DFT results

crystal	symmetry	system	theory	remark	result
amorphous In-Ga-Zn oxide (In:Ga:Zn = 3:1:1)	-	In atom (bonded to 6 O; 2.67 Å from the defect) at interstitial H (charge -1; as a hydroxyl; nearest metals In at 2.7 Å, In at 2.8 Å, In at 2.9 Å, Ga at 2.9 Å and Zn at 3.1 Å)	r2SCAN	such values missed their lab check, which had only other elements; a learned potential made the glass; it may ionize in a larger cell; metals trap two of the electrons, and in HSE06 such forms are almost never as stable as charge +1; includes a lasting rearrangement of the glass	¹¹⁵In quadrupolar coupling constant C_Q 245 MHz; asymmetry parameter of the nuclear quadrupole interaction 0.20
an isolated pair of neutral As and Hf atoms	-	lowest electronic state found, head-on collision, by centre-of-mass energy	scalar-relativistic r2SCAN	not checked against measurements	apsis of the collision at 300 eV 0.894 Å; apsis of the collision at 1000 eV 0.666 Å; apsis of the collision at 3000 eV 0.4899 Å
amorphous oxide with a metal composition of In:Ga:Zn = 4:2:3	-	Zn atom (bonded to 5 O; 3.77 Å from the defect) at an O vacancy (charge +2; the missing O was bonded to 2 In and 2 Zn; nearest metals In at 2.2 Å, Zn at 2.3 Å, Zn at 2.4 Å, In at 2.5 Å and In at 3.4 Å)	r2SCAN	such values missed their lab check; a learned potential made the glass; the sign means little, as η is near 1	QCC C_Q for Zn-67 -12.7 MHz; asymmetry parameter of the nuclear quadrupole interaction 0.98
InP	F-43m	compression ∥ [100], all other σij = 0	r2SCAN	-	transverse strain along [010] at 0.8% compressive strain 0.3 %; transverse strain along [010] at 2% compressive strain 0.7 %; transverse strain along [010] at 4% compressive strain 1.5 %; transverse strain along [010] at 6% compressive strain 2.2 %; transverse strain along [010] at 8% compressive strain 3.1 %; transverse strain along [010] at 10% compressive strain 3.9 %
scission of AlCl₂F* into AlCl₂* and F* on γ-TiAl(110) terminated by Al	-	-	rev-vdW-DF2	-	dTS(Al-F), breaking bond 3.13 Å; magnitude of the TS imaginary frequency with the slab atoms held fixed 114 cm-1; total net Bader charge of the adsorbed species in the TS geometry -1.69 e; zero-point energy contribution to the forward activation barrier -0.02 eV
TlCu₂Se₂	I4/mmm	r2SCAN-relaxed structure	r2SCAN + SOC	-	Fermi velocity averaged over the Fermi surface 4.22 ×10⁵ m/s
gaseous RuCl3Br⁺	-	doublet, cation of: bromotrichlororuthenium	B2GP-PLYP-D3(BJ)//ωB97X-D3(BJ)	-	electronic energy difference E(quartet) − E(doublet) 0.38 eV
amorphous In-Ga mixed oxide with a molar In-to-Ga ratio of 1:1	-	O atom (neighbours Ga at 1.93 Å (which has 5 O), In at 2.04 Å (5 O), In at 2.05 Å (5 O); 2.11 Å from the defect) at an O vacancy (charge +1; the missing O was bonded to 3 In; nearest metals In at 2.0 Å, In at 2.1 Å, In at 2.5 Å, Ga at 3.4 Å and In at 3.4 Å)	r2SCAN	a learned potential made the glass; this form is never the stable one in HSE06	s-orbital spin population in the atom's PAW sphere 0.005 electrons; p contribution to the atom's net spin in its projector augmented-wave (PAW) sphere 0.041 electrons